First-principles data

Q: What does r2SCAN with spin-orbit coupling give for lithium magnesium zinc antimonide (Li3MgZn2Sb3) in Imm2, no. 44?
A: The r2SCAN Rashba coefficient α_R at the CBM is 0.05 eV Å and the valence-band-edge valley splitting calculated with r²SCAN is 0.000 meV.

Q: What does r2SCAN with spin-orbit coupling give for lead gallium oxide (PbGa2O4) in Ama2, no. 40?
A: The r2SCAN Rashba coefficient α_R at the CBM is 1.09 eV Å, the fraction of the CBM spin texture along a single axis (r2SCAN) is 100 %, the overall proportion of CBM spin polarization along one axis from r2SCAN is 100 % and the valence-band-edge valley splitting calculated with r²SCAN is 0.000 meV.

Task: estimate the r2SCAN with spin-orbit coupling result for TlAsS2 in Cc, no. 9.
Answer: r2SCAN Rashba coefficient α_R at the CBM 0.26 eV Å, fraction of the CBM spin texture along a single axis (r2SCAN) 97 %, overall proportion of CBM spin polarization along one axis from r2SCAN 94 % and valence-band-edge valley splitting calculated with r²SCAN 0.000 meV

Task: estimate the r2SCAN with spin-orbit coupling result for cubic rubidium niobate.
Answer: r2SCAN Rashba coefficient α_R at the CBM 0.00 eV Å and valence-band-edge valley splitting calculated with r²SCAN 0.000 meV

Task: estimate the r2SCAN with spin-orbit coupling result for TlSbS2 in R3.
Answer: r2SCAN Rashba coefficient α_R at the CBM 0.43 eV Å, fraction of the CBM spin texture along a single axis (r2SCAN) 49 %, overall proportion of CBM spin polarization along one axis from r2SCAN 49 % and valence-band-edge valley splitting calculated with r²SCAN 0.000 meV

Task: estimate the r2SCAN with spin-orbit coupling result for CdSb2Po2Br4 in P3m1, no. 156.
Answer: r2SCAN Rashba coefficient α_R at the CBM 0.61 eV Å, fraction of the CBM spin texture along a single axis (r2SCAN) 50 %, overall proportion of CBM spin polarization along one axis from r2SCAN 50 % and valence-band-edge valley splitting calculated with r²SCAN 0.000 meV

Q: What does r2SCAN with spin-orbit coupling give for TlBa2BiS4 in Cm?
A: The r2SCAN Rashba coefficient α_R at the CBM is 1.68 eV Å, the fraction of the CBM spin texture along a single axis (r2SCAN) is 98 %, the overall proportion of CBM spin polarization along one axis from r2SCAN is 98 % and the valence-band-edge valley splitting calculated with r²SCAN is 0.000 meV.